Within detailed balance with unit sticking on RPBE//rev-vdW-DF2, MoOCl4 on Mo(321) (remark: the same calculation in rev-vdW-DF2 missed its lab check on binding energies) is found to have a desorption rate constant at 200 °C, log10(k/s⁻¹) of -31.1, a desorption rate constant at 300 °C, log10(k/s⁻¹) of -22.6 and a desorption rate constant at 400 °C, log10(k/s⁻¹) of -16.7.
Within HSE06+rVV10 on r2SCAN+rVV10 geometries, one silver atom on free-standing graphene with a six-atom hole (one ring) whose 6 rim atoms each carry one hydrogen atom (remark: not checked against measurements) is found to have a trans-sheet penetration energy barrier measured from the as-landed position of 1.56 eV.
Within B3LYP-D4/C-PCM, the first transition state in the aqueous cleavage of the Si-N bond of Si(NHSiH3)2(NH2)-NH2 (a cluster model of silicon nitride) by H3PO4 (3 further explicit waters, etchant at 1 mol/L, associative path; at this point: Si-O forms and H transfer) is found to have a silicon–nitrogen separation along the bond to the leaving group of 1.875 Å, a magnitude of the imaginary frequency ν‡ of 37 cm^-1, an internuclear distance of the nascent Si–O bond of 2.835 Å and an entering group–reaction centre–leaving group angle of 169 °.
the bond scission of adsorbed CH3C that gives CH2C* and H* on platinum (111) was studied in harmonic transition-state theory on RPBE//rev-vdW-DF2, where its log10 k_fwd (s⁻¹) at 200 °C equals -0.5, its log10 k_fwd (s⁻¹) at 300 °C equals 1.8, its log10 k_fwd (s⁻¹) at 400 °C equals 3.5 and its log10 of the reverse rate coefficient in s⁻¹ per surface site at 300 °C, for unit coverages of the reacting species equals 6.3.
Within detailed balance with unit sticking on r2SCAN+rVV10//rev-vdW-DF2, CO adsorbed on Ru(10-15) (remark: the same calculation in rev-vdW-DF2 missed its lab check on binding energies) is found to have a desorption rate constant at 200 °C, log10(k/s⁻¹) of -8.5, a desorption rate constant at 300 °C, log10(k/s⁻¹) of -4.1 and a desorption rate constant at 400 °C, log10(k/s⁻¹) of -1.1.
Within DD-r2SCAN, a substitutional Zr impurity at the La site in hexagonal lanthanum(III) oxide (net spin 1 μB at charge 0 and 0 μB at charge -1) (remark: the host also self-traps holes; such values missed their lab check) is found to have a photoluminescence linewidth at 0 K for recombination of a valence-band hole with the defect in charge state -1 of 0.44 eV.
A substitutional N impurity at the O site in zinc(II) oxide (net spin 2 μB at charge +1 and 1 μB at charge 0) was studied in HSE06 (remark: one charge is never the lowest (negative U); from an extrapolated curve; such barriers missed their lab check, and real ones can be far lower), where its classical barrier for electron capture at charge state +1 (configuration-coordinate diagram) equals 0.41 eV.
interstitial fluorine in amorphous indium zinc oxide (In:Zn = 1:3) (Fermi level at the conduction band minimum, against ½F2) was studied in HSE06 (relaxed in HSE06) (remark: a learned potential made the glass; not checked against measurements), where its formation energy spread (1σ) over sites at charge -1 equals 0.20 eV.
Within PBEsol + Boltzmann transport with a constant relaxation time, calcium subnitride [No. 166] (r2SCAN structure) (remark: the same calculation in r2SCAN missed its lab check on Hall coefficients for a constant mean free path; without dispersion, so weakly bound layers or chains may lie too far apart; so anisotropic that a polycrystal's value can lie far from the mean) is found to have a low-field ordinary Hall constant at 295 K for a field applied along the a direction (positive if hole-like) of -8.10 ×10⁻¹⁰ m³/C, an ordinary Hall coefficient R0 in the low-field limit (T = 295 K, H ∥ c, negative for electrons) of -4.64 ×10⁻¹⁰ m³/C and an orientation-averaged normal Hall coefficient at 295 K (low field, negative for n-type conduction) of -6.95 ×10⁻¹⁰ m³/C.
Within r2SCAN+rVV10, interstitial C at the coincidence interface of Al-terminated θ-CuAl2(001) with two sheets of graphene (one solute atom per 1.08 nm², matched at 3:20 surface cells, rotated by 15°, graphene strained by 3.5% and -0.4%) (remark: not checked against measurements; an idealized interface, with no sites tried inside the graphene; may not be fully relaxed) is found to have a surface segregation energy of an interstitial solute from bulk CuAl2 onto the CuAl2 fracture surface (< 0 when bound) of 0.00 eV.
Cr3Si-type Mo3Os was studied in r²SCAN, where its unit cell dimension a equals 4.969 Å. In the lab, it shows a = 4.973 Å (A15).
An O atom (bonded to 3 In and 1 Ga; 3.70 Å from the defect) at an O vacancy holding two H (charge 0; as two H on metals; the missing O was bonded to 1 In and 2 Ga; nearest metals Ga at 1.8 Å, In at 2.2 Å, Ga at 2.5 Å, Ga at 2.9 Å and Ga at 3.5 Å) in amorphous indium-gallium oxide (3:1 In:Ga) was studied in LAK on r2SCAN geometries (remark: such values missed their lab check; a learned potential made the glass), where its NQCC C_Q for ¹⁷O equals -2.42 MHz.